Computed values

## ErFe4Al8 in I4/mmm, (110) facet, terminated by a half layer of Fe, with 2 Al beneath
DFT-r2SCAN results
surface formation energy: 2.0 J/m2

## AgBiS2 in R-3m, (0001) facet, terminated by a half layer of Ag, with S beneath
DFT-r2SCAN results
surface formation energy: 0.5 J/m2

## delafossite EuCuO2, (10-11) facet, terminated by a half layer of Eu, with O beneath
DFT-r2SCAN results
surface formation energy: 1.3 J/m2

## CaRh2Si2 in I4/mmm, (101) facet, terminated by a half layer of Ca, with Rh beneath
DFT-r2SCAN results
surface formation energy: 1.8 J/m2

## SrPtAs in P6_3/mmc, (10-10) facet, terminated by As (out of PtAs), with Pt (out of PtAs) and 2 Sr beneath
DFT-r2SCAN results
surface formation energy: 1.1 J/m2

## BaSr4O5 in C2/m, (010) facet, BaSr4O5-terminated, with BaSr4O5 beneath
DFT-r2SCAN results
surface formation energy: 1.2 J/m2

## β-Ca2SiO4 in P2_1/c, (001) facet, CaO-terminated, with O beneath
DFT-r2SCAN results
surface formation energy: 1.0 J/m2

## TmNiBi in F-43m, (110) surface, ending in TmNiBi over TmNiBi
DFT-r2SCAN results
surface formation energy: 1.3 J/m2

## AgZn2InTe4 in I-42m, (101) facet, terminated by a half layer of Ag, with Te beneath
r²SCAN+rVV10 results
surface formation energy: 0.5 J/m2

## Ir2Si in Pnma, (100) facet, Si-terminated, with Ir beneath
DFT-r2SCAN results
surface formation energy: 2.5 J/m2

## wolframite-type MgWO4 in P2/c, (011) facet, O-terminated, with Mg beneath
DFT-r2SCAN results
surface formation energy: 1.0 J/m2

## Fe3Al2Si3 in P-1, (001) surface, ending in Si over Fe
DFT-r2SCAN results
surface formation energy: 2.6 J/m2

## MnNiP in P-62m, (10-10) surface, ending in Mn over P
DFT-r2SCAN results
surface formation energy: 1.5 J/m2

## YMnGe in Pnma, (001) facet, terminated by a half layer of Mn, with a half layer of Mn and Ge beneath
DFT-r2SCAN results
surface formation energy: 1.4 J/m2

## InNb2O6 in C2/m, (201) facet, O-terminated, with O and InNb2O2 beneath
DFT-r2SCAN results
surface formation energy: 0.3 J/m2

## La2SnO5 in Pnma, (101) facet, SnO2-terminated, with LaO2 beneath
DFT-r2SCAN results
surface formation energy: 0.9 J/m2

## SrGeWO6 in P312, (0001) surface, ending in half a plane of Sr over 3 O
DFT-r2SCAN results
surface formation energy: 0.9 J/m2

## Ba2CaReO6 in P-1, (111) facet, terminated by a half layer of Ca, with Ba beneath
DFT-r2SCAN results
surface formation energy: 1.1 J/m2

## CuMnVO4 in Cmcm, (010) surface, ending in half a plane of O over Cu, V, 2 O, 2 Mn, 2 O, V, Cu and 4 O
r²SCAN+U results
surface formation energy: 0.5 J/m2

## Cr2(SO4)3 in R-3, (0001) facet, Cr-terminated, with 3 O beneath
r²SCAN+U results
surface formation energy: 1.1 J/m2

## YGa2 in P6/mmm, (10-10) surface, ending in half a plane of Y over Ga
DFT-r2SCAN results
surface formation energy: 1.5 J/m2

## Ti2Mo2C3 in C2/m, (001) facet, Mo-terminated, with C beneath
DFT-r2SCAN results
surface formation energy: 2.6 J/m2

## TaNiB in Cmcm, (100) facet, TaNiB-terminated, with TaNiB beneath
DFT-r2SCAN results
surface formation energy: 3.5 J/m2

## Cu2AuGaTe4 in I-42m, (001) facet, terminated by a half layer of Cu, with 2 Te beneath
r²SCAN+rVV10 results
surface formation energy: 0.5 J/m2

## Sn3WO6 in C2/c, (100) facet, terminated by 0.5 Sn (out of Sn2O), with a half layer of O, a half layer of O, O, Sn1.5O (out of Sn2O) and SnW beneath
r²SCAN+rVV10 results
surface formation energy: 0.5 J/m2

## V5SiC2 in I4/mcm, (102) facet, C-terminated, with V beneath
DFT-r2SCAN results
surface formation energy: 3.0 J/m2

## Mn2CrSe6 in C2/m, (20-1) facet, terminated by 3 Se, with Mn2Cr beneath
r²SCAN+rVV10 results
surface formation energy: 0.2 J/m2

## CO2 in P4_2/mnm, (001) facet, CO2-terminated, with CO2 beneath
r²SCAN+rVV10 results
surface formation energy: 0.1 J/m2

## TbCo2Si2 in I4/mmm, (001) facet, terminated by a half layer of Tb, with Si beneath
DFT-r2SCAN results
surface formation energy: 1.9 J/m2

## LaAg2F6 in C2/m, (20-1) surface, ending in F over Ag, F and F
DFT-r2SCAN results
surface formation energy: 0.2 J/m2

## Pd5B2 in C2/c, (001) surface, ending in B (out of PdB) over Pd (out of PdB) and Pd
DFT-r2SCAN results
surface formation energy: 1.9 J/m2

## BaCaVO(PO4)2 in P2_1/c, (10-2) facet, Ba-terminated, with O beneath
r²SCAN+U results
surface formation energy: 0.5 J/m2